MACE-MPA-0 (machine-learned potential) gives RhPt₃Pd₂ (P4/mmm, tetragonal) an E_f of -0.03 eV atom⁻¹.

LDA gives In₄N₂PAs (Amm2, orthorhombic) (remark: doubtful: it includes the strain energy of another functional's geometry) an E_f of -0.03 eV atom⁻¹.

SevenNet-l3i5 (machine-learned potential) gives ordered ScTe₀.₅Se₀.₅ (R3m, rhombohedral) (R3m order with 55% unlike pairs) an E_f of -1.37 eV atom⁻¹.

PBEsol predicts that ordered Sb₀.₅P₃.₅Al₃ (R3m, rhombohedral) has an E_f of -0.39 eV atom⁻¹.

Experiment gives TaAl3 (I4/mmm) a formation enthalpy of -26.1 kcal/mol (298 K). HSE06 predicts that D022 TaAl₃ has an E_f of -0.41 eV atom⁻¹.

PET-OMAD-S (machine-learned potential) predicts that Cu₂ScAlSe₄ (Aem2, orthorhombic) has an E_f of -0.74 eV atom⁻¹.

SCAN+rVV10 predicts that AgAlTiSe₄ (I4̄, tetragonal) (remark: doubtful: it includes the strain energy of another functional's geometry) has an E_f of -0.81 eV atom⁻¹.

r2SCAN gives Pt3Cu5 (Cmmm) an E_f of -0.15 eV atom⁻¹.

MACE-MPA-0 (machine-learned potential) gives U₂PN₂ (I4/mmm, tetragonal) an E_f of -1.29 eV atom⁻¹.

PBEsol gives NbWRuNi₅ (Pmm2, orthorhombic) an E_f of -0.13 eV atom⁻¹.

PBEsol predicts that Ti₃Ni₂In₃ (P6̄2m, hexagonal) has an E_f of -0.31 eV atom⁻¹.

MACE-MPA-0 (machine-learned potential) gives WSnS₄ (Pmmn, orthorhombic) (remark: doubtful: it includes the strain energy of another functional's geometry) an E_f of -0.32 eV atom⁻¹.

PET-OMat-S (machine-learned potential) predicts that Fe₂OsB₃ (R32, rhombohedral) has an E_f of -0.17 eV atom⁻¹.

HSE06 predicts that Ni₄AgSn₂Sb (I4/mmm, tetragonal) has an E_f of 0.15 eV atom⁻¹.

PBEsol gives BaSeBr (Immm, orthorhombic) an E_f of -1.87 eV atom⁻¹.

WC predicts that Sr₅PbSe₆ (P3̄1m, trigonal) (remark: doubtful: it includes the strain energy of another functional's geometry) has an E_f of -1.75 eV atom⁻¹.

Measurements on Ni3Al (L1_2, Pm-3m) find a formation enthalpy of -37.5 kcal/mol. LDA predicts that Ni₃Al (Cmmm, orthorhombic) has an E_f of -0.38 eV atom⁻¹.

PBEsol gives BaHOBr (P6₃mc, hexagonal) an E_f of -2.11 eV atom⁻¹.

PBEsol gives ZrNbVN3 (Imm2) an E_f of -1.41 eV atom⁻¹.

r2SCAN predicts that La3Ru2Ge3 (C2/m) has an E_f of -0.68 eV atom⁻¹.

MACE-MPA-0 (machine-learned potential) predicts that Pb6SiSe8 (F-43m) has an E_f of -0.38 eV atom⁻¹.

PBEsol gives Zr₄ZnC₂Bi (P6̄m2, hexagonal) an E_f of -0.65 eV atom⁻¹.

HSE06 predicts that TaIr₃Al₂ (P4/mmm, tetragonal) has an E_f of -1.07 eV atom⁻¹.

PET-OMAD-S (machine-learned potential) gives ordered InGaS₀.₅Te₂.₅ (Cm, monoclinic) an E_f of -0.29 eV atom⁻¹.